Compound	Space group	System	Theory	Remark	Surface energy [J/m²]
β-Ga2O3(100)	C2/m	6.1 Å thick layer	PW91	doubtful: it includes the strain energy of another functional's geometry	0.52
Au4Ti(001)	I4/m	7.9 Å thick layer	DFT (PBEsol)	-	1.71
fluorite-type CoSi2(110)	-	5.6 Å thick layer	DFT (PBE)	doubtful: it includes the strain energy of another functional's geometry	1.66
MoW(010)	Cmmm	18.0 Å thick layer	r2SCAN meta-GGA	doubtful: it includes the strain energy of another functional's geometry	3.20
HfN3Zr2(10-10)	P-3m1	5.5 Å thick layer	SevenNet-0 (machine-learned potential)	-	1.99
WMo2	Fmmm	(100) surface, 6.3 Å film	r2SCAN meta-GGA	doubtful: it includes the strain energy of another functional's geometry	3.73
ThCu2Si2	P4/nmm	(100) surface, 8.2 Å film	r2SCAN meta-GGA	-	1.53
AlAsTi2(100)	Imm2	6.9 Å thick layer	DFT (PBE)	-	1.43
CoFe2Mn(11-20)	P3m1	6.1 Å thick layer	MEAM (force field)	-	2.10
211 MAX phase AlCNb2(10-10)	-	5.4 Å thick layer	DFT (PBE)	-	2.58
MgNiO2(11-20)	R-3m	7.4 Å thick layer	rigid-ion Morse (force field)	-	2.04
Si6VW2(110)	Immm	8.8 Å thick layer	DFT (PBEsol)	-	2.51
Co2GeSi(001)	P21	13.7 Å thick layer	DFT (PBE)	-	1.82
cattierite (CoS2)	-	(001) surface plane, 8.1 Å thick layer	DFT (PBEsol)	-	0.55
AlGaN2(110)	P4/mmm	16.6 Å thick layer	PET-MAD-S 1.6 (machine-learned potential)	-	1.26
LiAgTe	F-43m	(110) surface, 4.6 Å film	DFT (PBEsol)	-	0.27
Cu2Sb-type AlGeMn(100)	-	9.6 Å thick layer	DFT-LDA	doubtful: it includes the strain energy of another functional's geometry	1.72
In2O7Si2(110)	C2/m	15.6 Å thick layer	PW91	doubtful: it includes the strain energy of another functional's geometry	0.83
Al2Ga2GeO8(001)	C2/m	7.6 Å thick layer	DFT (PBE)	doubtful: it includes the strain energy of another functional's geometry	1.33
IrPd2NiGe2	P21/m	(010) surface, 7.5 Å film	SevenNet-0 (machine-learned potential)	-	1.27
Al2NP(11-20)	P3m1	3.5 Å thick layer	r2SCAN meta-GGA	-	0.43
L10 NiPt(110)	P4/mmm	7.7 Å thick layer	SevenNet-l3i5 (machine-learned potential)	-	1.93
Al6CuRu2(100)	C2/m	12.5 Å thick layer	r2SCAN meta-GGA	-	1.70
AsIZn2(11-20)	P3m1	8.3 Å thick layer	PET-MAD-S 1.6 (machine-learned potential)	-	0.29
γ-O7Si2Y2(010)	P21/c	16.2 Å thick layer	DFT (PBEsol)	-	1.09
BaCO3	R3m	(11-20) surface, 8.1 Å film	DFT-LDA	doubtful: it includes the strain energy of another functional's geometry	0.58
Al6As3P2Sb(010)	Cm	6.1 Å thick layer	DFT (PBE)	-	0.69
Al2CoCuRu2(100)	Cmmm	8.2 Å thick layer	DFT (PBE)	-	2.12
hcp Gd(0001)	-	8.5 Å thick layer	DFT (PBEsol)	-	1.00
GaInO4Zn(11-20)	R3m	5.0 Å thick layer	PET-OMat-S (machine-learned potential)	doubtful: the cells may differ in a second way, such as a distortion that only some of them made, so their differences needn't come from the stated change	1.08
Ni3Ru(100)	Pmmn	6.2 Å thick layer	PET-OMat-S (machine-learned potential)	-	2.07
Na2Pt(10-10)	P63/mmc	16.9 Å thick layer	rev-vdW-DF2	doubtful: it includes the strain energy of another functional's geometry	0.62